Cd3SbCl3 (space group Pm-3m) (same cell size and shape as Cd3SbBr3) was studied in optB88-vdW, where its ν_H equals 0.282, its longitudinal sound speed in the polycrystalline material equals 3.336 km s⁻¹, its aggregate shear-wave velocity V_S equals 1.839 km s⁻¹ and its Debye temperature from elastic constants equals 198.0 K. NbIr2 intermetallic (space group Fd-3m) was studied in r2SCAN meta-GGA, where its ν_H equals 0.309, its longitudinal sound speed in the polycrystalline material equals 5.384 km s⁻¹, its aggregate shear-wave velocity V_S equals 2.830 km s⁻¹ and its Debye temperature from elastic constants equals 374.4 K. Within r2SCAN meta-GGA, the rubidium magnesium calcium fluoride Rb2MgCaF6 (space group Fm-3m) is found to have a ν_H of 0.258, a longitudinal sound speed in the polycrystalline material of 5.573 km s⁻¹, an aggregate shear-wave velocity V_S of 3.185 km s⁻¹ and a Debye temperature from elastic constants of 425.0 K. Within r2SCAN meta-GGA, SrPb3Po4 (space group Pm-3m) is found to have a ν_H of 0.250, a longitudinal sound speed in the polycrystalline material of 2.808 km s⁻¹, an aggregate shear-wave velocity V_S of 1.621 km s⁻¹ and a Debye temperature from elastic constants of 159.5 K. rock-salt LiH was studied in DFT-LDA, where its ν_H equals 0.069, its longitudinal sound speed in the polycrystalline material equals 10.96 km s⁻¹, its aggregate shear-wave velocity V_S equals 7.455 km s⁻¹ and its Debye temperature from elastic constants equals 1238 K. Measurements on LiH (Fm-3m) find a Poisson's ratio of 0.089 (polycrystal, 298 K, 7Li isotope, Voigt average of single-crystal constants, ultrasound), a longitudinal speed of sound of 10.67 km/s (polycrystal, 298 K, 6Li isotope, ultrasound), a transverse speed of sound of 6.83 km/s (polycrystal, 298 K, 7Li isotope, Voigt average of single-crystal constants, ultrasound) and a Debye temperature of 953 K (0 to 300 K, calorimetric, 7LiH, average over temperature range). Within HSE06 hybrid DFT, ZrBi intermetallic (space group P2_13) is found to have a ν_H of 0.261, a longitudinal sound speed in the polycrystalline material of 4.158 km s⁻¹, an aggregate shear-wave velocity V_S of 2.363 km s⁻¹ and a Debye temperature from elastic constants of 270.7 K. Within HSE06 hybrid DFT, the niobium antimonide NbSb (space group P2_13) is found to have a ν_H of 0.270, a longitudinal sound speed in the polycrystalline material of 5.400 km s⁻¹, an aggregate shear-wave velocity V_S of 3.030 km s⁻¹ and a Debye temperature from elastic constants of 371.7 K. Within r2SCAN meta-GGA, FeCo2Ni (space group I-4m2) is found to have a ν_H of 0.327, a longitudinal sound speed in the polycrystalline material of 5.976 km s⁻¹, an aggregate shear-wave velocity V_S of 3.031 km s⁻¹ and a Debye temperature from elastic constants of 455.8 K.